DFT results

formula  symmetry  case  method  remark  result  expt.
Mn3C  Pnma  -  PBEsol  -  density of states within about 0.4 eV of the Fermi energy 1.127 states/eV per atom  -
CsAg2Fe2F7  I4/mmm  -  r2SCAN  -  net magnetic moment μ 0.0 μB/atom  -
ordered Ga0.75Al0.25As  I-42m, No. 121  uniaxial strain ε = +1% along [100]  GFN1-xTB (tight binding)  -  V/N 23 Å³ per atom  -
24R-carborundum  -  +2% biaxial strain parallel to (0001)  GFN1-xTB (tight binding)  -  theoretical energy band gap 2.1 eV  unstrained SiC (24R, R3m): band gap 2.73 eV (8 K, exciton energy gap)
GeSi5  P3m1  -  WC  -  theoretical energy band gap 0.3 eV  -
ordered W0.5Mo0.5O3  P21, No. 4  +1% biaxial strain parallel to (001)  PBE  doubtful  reciprocal of the direction-averaged inverse hole effective mass 1.922 m₀  -
YTaCu2Si4 (yttrium tantalum copper silicide)  P4mm, No. 99  -  MACE-MPA-0 (machine-learned potential)  -  V/N 16 Å³ per atom  -
CrMnSb2 (chromium manganese antimonide)  P-3m1, No. 164  -  PET-OMat-S (machine-learned potential)  -  heat of formation 0.0 eV atom⁻¹  -